We ran PBEsol on As substituting for P (site 1 of 3) in Ca2Ir3RhP4 (C222) (1 in 12) and found that its substitution energy is 1.0 eV.
When Mg-site Cd (site 3 of 3) in Mg$_{2}$Pt$_{3}$Al (Cmmm) (on 1 of 12 sublattice sites) is calculated with LDA (remark: doubtful: it includes the strain energy of another functional's geometry), the substitution energy is 1.0 eV.
We ran r2SCAN on Hf-site Nb in Mg$_{2}$HfIn (P4/mmm) (on 1 of 8 sublattice sites) and found that its substitution energy is 0.5 eV.
We ran PET-MAD-S 1.6 (machine-learned potential) on Cu-site Ag (site 1 of 2) in NiCu$_{6}$Zn (P4/mmm) (on 1 of 24 sublattice sites) and found that its substitution energy is 0.6 eV.
When Ca-site Fe in CaNbO$_{3}$ (R3c) (on 1 of 6 sublattice sites) is calculated with r²SCAN+rVV10, the substitution energy is 5.0 eV.
We ran r2SCAN on Lu-site Sn in LuVO$_{4}$ (C2/c) (on 1 of 4 sublattice sites) and found that its substitution energy is 7.3 eV.
We ran LDA on Sc-site Hg (site 2 of 4) in Sr$_{3}$Sc$_{4}$O$_{9}$ (R3) (on 1 of 8 sublattice sites) (remark: doubtful: it includes the strain energy of another functional's geometry) and found that its substitution energy is 9.5 eV.
When As-site Ge (next to 4 Y and 2 Zr) in Y$_{3}$ZrAs$_{4}$ (Cmmm) (on 1 of 16 sublattice sites) is calculated with r2SCAN, the substitution energy is 1.3 eV.